First-principles data

NiAl (space group Pm$\bar{3}$m), dissolved Ru, rich conditions defined by equilibrium with the elemental solids or by vacancy formation energies falling to zero, other intermetallic or compound phases disregarded; r²SCAN (remark: this method missed its lab check); equilibrium activation energy of diffusion by Ni vacancies, from its most stable site (Ni-rich): 4.59 eV; equilibrium activation energy of diffusion by Ni vacancies, from its most stable site (Al-rich): 3.54 eV